First-principles data

According to rev-vdW-DF2, a freestanding sheet of ordered W0.5Mo0.5TeS0.5Se0.5 has a ΔE_mix vs. isostructural 2D WMoS3Se and 2D WMoTe3Se of 5.350 meV atom⁻¹.
According to DFT-r2SCAN, a freestanding sheet of ordered W0.5Mo0.5Te0.5SSe0.5 has a ΔE_mix vs. isostructural 2D WMoS3Se and 2D WMoTe3Se of 32.99 meV atom⁻¹.